Compound	Case	Theory	Remark	∫(ρ↑ − ρ↓) dV over the atom's Voronoi cell [electrons]
4H-SiC	Ir_{Si} center, 4H polytype, charge 0, spin 1/2, on the hexagonal site of Si, about Cs symmetry, nucleus: C with 4 Si at 1.87 to 1.88 Å, 4.79 Å from the atom with the most spin	r2SCAN on HSE06 geometries	-	0.014
ferroelectric orthorhombic HfO2	Zr_{Hf}–F_{O}, charge 0, spin 1/2, on the O site with 3 Hf at a mean 2.10 Å, about C1 symmetry, nucleus: Hf with 7 O at 2.05 to 2.23 Å, 3.38 Å from the atom with the most spin	DD-PBE0 on HSE06 geometries	the electron may be partly the host's own	0.019